HSE06 run on V_O–N complex near the a-SiO2/a-InGaZnO4 interface, model 2, 2.3 Å into the a-InGaZnO4 from interface 1 (remark: one site in one model; the defect moves or rebonds away from this site; an unsure charge correction; a lower structure may be missing; includes a wider rearrangement of the stack; not checked against measurements) finished: reaction energy for defect passivation using N2 molecules as source or sink of atoms, Fermi level at the middle of the amorphous InGaZnO4 band gap (exothermic negative) = 3.54 eV, ΔE of the reaction defect + NH3 → passivated defect + 3/2 H2 at EF = midgap of amorphous InGaZnO4 (ΔE < 0 exothermic) = 4.65 eV
BEEF-vdW on rescaled rev-vdW-DF2 geometries run on Ti in place of one Si atom 1.9 Å below the Si-terminated NbSi2(10-12) surface (remark: the same calculation in rev-vdW-DF2 missed its lab check on pure metals) finished: E_f(Ti_Si) with respect to solid Ti and Si = 1.02 eV, ΔE_seg (this site minus the equivalent site at 4.1 Å depth) = 0.02 eV
ωB97M-V//ωB97X-D3(BJ) run on the gas-phase ion-pair formation e⁻ + SFCl → SCl⁺ + F⁻ + e⁻ (remark: not checked against measurements) finished: thermochemical threshold Eth(0 K) = 9.84 eV
HISS run on diamond cubic Si (space group Fd-3m), interstitial H next to a substitutional Sn impurity, net spin moment: 0 μB for charge +1, 1 μB for charge 0, metastable defect configuration for charge 0 (remark: one charge is never the lowest (negative U)) finished: configuration coordinate displacement ΔQ for the +1/0 transition = 2.32 amu^½ Å, peak atomic displacement for the +1/0 charge-state pair = 0.36 Å
RPBE-D3//r2SCAN+rVV10 run on Ru(EtCp)2 adsorbed on Ge(100)-(2×1), with one H on each dimer atom, coverage 0.78 per nm², intact (remark: not checked against measurements) finished: Ead (negative values indicate attraction to the surface) = -0.62 eV
ωB97M-V/SMD//B3LYP-D4 with no outer waters run on aqueous [Co(C2H3N3)(H2O)5]³⁺ ion, octahedral, singlet, ligand bound by 1 ring N, protonated at ring N; ligand, in any protonation state: 1,2,4-triazole finished: IAO partial charge of Co = 1.49 e, intrinsic atomic orbital charge on the 1,2,4-triazole ligand = 0.40 e, mean q_IAO per H₂O ligand = 0.22 e, IAO charge on the most positive H = 0.458 e
rev-vdW-DF2//r2SCAN+rVV10 run on Ru(0001) whose terrace holds 1.0 F atoms per nm², etch step *RuO2 + *F → RuO2F(g) (the Ru is an adatom, and takes F from the terrace), periodic surface cell, 1.01 nm² in area (remark: not checked against measurements; a higher saddle may lie on the way; the open-shell product is less sure) finished: effective barrier including desorption, defined as the largest rise from any state to a later state = 4.65 eV
r2SCAN-D4/SMD//B3LYP-D4 with 12 explicit outer waters run on [Au(H2O)4]^3+ + C2H3O2^- <=> [Au(C2H3O2)(H2O)3]^2+ + H2O (aqueous), ligand, in any protonation state: acetate (remark: the same calculation in ωB97M-V/SMD missed its lab check; the method's mean absolute error on like measurements is 1.9 log units) finished: log10 of the complex formation constant at 25 °C = 4.6